Calculated properties

low-density amorphous InGaZnO4 (5.53 g/cm³), O atom (of a hydroxyl; neighbours Zn at 2.09 Å (which has 4 O), In at 2.11 Å (5 O), In at 2.27 Å (5 O); H at 0.970 Å; 0.97 Å from the defect) at an O vacancy holding two H (charge +2; as one H on metal and a hydroxyl; the missing O was bonded to 1 In, 1 Ga and 1 Zn; nearest metals Zn at 1.9 Å, In at 2.1 Å, Ga at 2.7 Å, Zn at 3.4 Å and Zn at 3.4 Å) by DFT (r2SCAN) (remark: not checked against measurements; a learned potential made the glass; without the cell's charged background, about 0.2 eV higher per unit of positive charge; with the core hole its sign may differ) → initial-state O 1s binding-energy shift (relative to its element's mean in the defect-free film) 1.17 eV, initial-state O 1s binding-energy shift (relative to the same atom without the defect) 1.75 eV
amorphous In-Ga oxide (In:Ga = 1:2), O atom (bonded to 3 Ga; 2.51 Å from the defect) at interstitial H (charge +1; as a hydroxyl; nearest metals Ga at 2.4 Å, In at 2.5 Å, Ga at 2.6 Å, In at 2.7 Å and Ga at 2.8 Å) by DFT (r2SCAN) (remark: not checked against measurements; a learned potential made the glass; without the cell's charged background, about 0.2 eV higher per unit of positive charge; with the core hole its sign may differ) → initial-state O 1s binding-energy shift (relative to its element's mean in the defect-free film) -0.24 eV, initial-state O 1s binding-energy shift (relative to the same atom without the defect) 0.16 eV
amorphous phase of In-Ga-Zn-O with 4:2:3 cation stoichiometry, O atom (neighbours Ga at 1.91 Å (which has 5 O), Ga at 2.13 Å (5 O), Ga at 2.23 Å (5 O), In at 2.25 Å (5 O)), quenched sample no. 6, free of defects by DFT (r2SCAN) (remark: not checked against measurements; a learned potential made the glass) → initial-state O 1s binding-energy shift (relative to its element's mean in the defect-free film) 0.32 eV
amorphous phase of In-Ga-Zn-O with 1:1:4 cation stoichiometry, O atom (bonded to 1 In, 1 Ga and 1 Zn; 2.80 Å from the defect) at an O vacancy holding one H (charge -1; as H on metal; the missing O was bonded to 2 Ga and 1 Zn; nearest metals Ga at 1.8 Å, Zn at 1.9 Å, Ga at 2.7 Å, Ga at 3.1 Å and Ga at 3.4 Å) by DFT (r2SCAN) (remark: not checked against measurements; a learned potential made the glass; it may ionize in a larger cell; metals trap two of the electrons, and in HSE06 such forms are almost never as stable as charge +1; without the cell's charged background, about 0.2 eV higher per unit of positive charge; with the core hole its sign may differ) → initial-state O 1s binding-energy shift (relative to its element's mean in the defect-free film) -0.16 eV, initial-state O 1s binding-energy shift (relative to the same atom without the defect) -0.12 eV
amorphous In-Zn-O with In:Zn = 1:1, O atom (bonded to 4 In; 2.75 Å from the defect) at interstitial H (charge -1; as H on metal; nearest metals In at 1.8 Å, Zn at 1.9 Å, In at 2.5 Å, In at 2.8 Å and Zn at 2.8 Å) by DFT (r2SCAN) (remark: not checked against measurements; a learned potential made the glass; usually not the lowest form at this charge; without the cell's charged background, about 0.2 eV higher per unit of positive charge; with the core hole its sign may differ) → initial-state O 1s binding-energy shift (relative to its element's mean in the defect-free film) -0.44 eV, initial-state O 1s binding-energy shift (relative to the same atom without the defect) -0.28 eV
amorphous Ga2O3, O atom (bonded to 3 Ga; 2.95 Å from the defect) at an O vacancy holding two H (charge +2; as one H on metal and a hydroxyl; the missing O was bonded to 3 Ga; nearest metals Ga at 1.8 Å, Ga at 1.8 Å, Ga at 2.6 Å, Ga at 3.1 Å and Ga at 3.5 Å) by DFT (r2SCAN) (remark: not checked against measurements; a learned potential made the glass; without the cell's charged background, about 0.2 eV higher per unit of positive charge; with the core hole its sign may differ) → initial-state O 1s binding-energy shift (relative to its element's mean in the defect-free film) -0.10 eV, initial-state O 1s binding-energy shift (relative to the same atom without the defect) 0.07 eV
amorphous In-Ga-Zn oxide (In:Ga:Zn = 5:1:3), O atom (bonded to 4 In; 3.11 Å from the defect) at interstitial H (charge +1; as a hydroxyl; nearest metals Zn at 2.4 Å, In at 2.6 Å, Ga at 2.6 Å, In at 2.8 Å and In at 3.1 Å) by DFT (r2SCAN) (remark: not checked against measurements; a learned potential made the glass; without the cell's charged background, about 0.2 eV higher per unit of positive charge; with the core hole its sign may differ) → initial-state O 1s binding-energy shift (relative to its element's mean in the defect-free film) 0.32 eV, initial-state O 1s binding-energy shift (relative to the same atom without the defect) 0.11 eV
a-Al2O3 on ZnO(11-20), model's only O atom bonded to four Al in the amorphous Al2O3 in a stack by PBEsol on HSE06 geometries (remark: atoms' shifts narrowly missed their lab check; one small model of the interface; includes this model's interface dipole) → initial-state O 1s binding-energy shift (relative to the mean line inside the ZnO) -1.18 eV